First-principles data

Crystal  Space group  System  Functional  Remark  Result
Rb$_4$CdP$_2$  R-3m, rhombohedral  -  HSEsol  -  electron effective mass 0.27 m₀
Ag$_3$TaS$_3$Te  R3m, rhombohedral  -  r²SCAN  -  density 5.213 g/cm³; average nearest-neighbor distance 2.446 angstrom; unit-cell parameter a 8.960 angstrom; unit-cell parameter c 10.01 angstrom; average distance from the Ag site to its 6 nearest neighbors 2.762 angstrom
Hf$_3$PtAl$_3$Si$_2$  P-62m, hexagonal  -  GGA-PBEsol  -  formation energy -0.7 eV/atom
TiRh2Ge2  I4/mmm  +2% biaxial strain in the (001) plane  HSE  -  volume 16 A^3/atom
ZnSnCl6  R-3  -  PET-MAD-S 1.6+D3(BJ) (machine-learned potential)  -  volume 22 A^3/atom
CoNi3Mn4  Im-3m  -  r²SCAN  -  calculated bandgap energy 0.0 eV
kesterite-type copper zinc tin sulfide  -  uniaxial strain ε = -4.5% along [001]  HSE  -  calculated minimum direct energy gap 1.250 eV
La4Ir4NiPd  C2/m  -  r2SCAN-L  doubtful: it includes the strain energy of another functional's geometry  formation energy -0.7 eV/atom